DFT results

Q: What does r2SCAN+rVV10 give for the reaction Zr* + F* + Hhfac(g) → Zr(hfac)* + HF(g) at a top Zr atom (originally bonded to 6 F; already out on the surface, 6.4 Å from its lattice site) on fluorinated monoclinic ZrO2(-111), with 18.0 F per nm² (in a rebuilt form of the surface, 1.33 nm² cell) (remark: not checked against measurements; the surface has many rebuilt forms, and lower ones may exist; the surface is metastable, as it has a lower form)?
A: The reaction energy of the ligand's uptake is -0.58 eV.

Task: estimate the RPBE//r2SCAN+rVV10 result for the reaction Ga(acnac)* + Cl* + Hacnac(g) → Ga(acnac)2* + HCl(g) (acnac = 4-iminopent-2-en-2-olate) at a top Ga atom (originally bonded to 3 N and 2 Cl) on GaN(0001), with three Cl for every four top Ga atoms (1.05 nm² cell) (remark: not checked against measurements; a state is an ion pair, not a neutral adsorbed molecule; a state may be metastable; crowded by its periodic images; the polar slab has an unscreened field).
Answer: reaction energy of the ligand's uptake 1.64 eV

Task: estimate the r2SCAN+rVV10 result for the reaction La* + DME(g) → La(DME)* (DME = 1,2-dimethoxyethane) at a top La atom (originally bonded to 8 Cl) on LaCl3(10-10) (1.96 nm² cell) (remark: not checked against measurements).
Answer: reaction energy of the ligand's uptake -1.29 eV

Task: estimate the RPBE//r2SCAN+rVV10 result for the reaction Sn(SCH3)2* + CH3SH(g) → Sn(SCH3)3* + H* (on O) at a top Sn atom (originally bonded to 5 O) on (110)-oriented rutile SnO2 with a bare surface (1.29 nm² cell) (remark: not checked against measurements; a state may be metastable; sensitive to the slab's thickness).
Answer: reaction energy of the ligand's uptake -0.46 eV

Task: estimate the ωB97M-V//r2SCAN+rVV10 result for the reaction Al(C2H5)2* + F* + Zn(C2H5)2(g) → Al(C2H5)3* + ZnF(C2H5)(g) at a top Al atom (originally bonded to 6 F) on sixfold-coordinated site on the α-AlF3 (01-12) surface (1.92 nm² cell) (remark: not checked against measurements; a state may be metastable).
Answer: reaction energy of the ligand's uptake 1.95 eV

Task: estimate the HSE06-D3(BJ)//r2SCAN+rVV10 result for the reaction Sc* + F* + HI(g) → ScI* + HF(g) at a top Sc atom (originally bonded to 6 F) on sixfold-coordinated site on ScF3(100) (1.62 nm² cell) (remark: not checked against measurements).
Answer: reaction energy of the ligand's uptake 0.08 eV

Task: estimate the r2SCAN+rVV10 result for the reaction Mn* + PEt3(g) → Mn(PEt3)* at a top Mn atom (originally bonded to 5 Cl) on MnCl2(10-14) (1.58 nm² cell) (remark: not checked against measurements).
Answer: reaction energy of the ligand's uptake -1.45 eV

Task: estimate the HSE06-D3(BJ)//r2SCAN+rVV10 result for the reaction Sn(CH3COO)2* + F* + CH3COOH(g) → Sn(CH3COO)3* + HF(g) at a top Sn atom (originally bonded to 6 F) on SnF4(001) (1.65 nm² cell) (remark: not checked against measurements).
Answer: reaction energy of the ligand's uptake -0.15 eV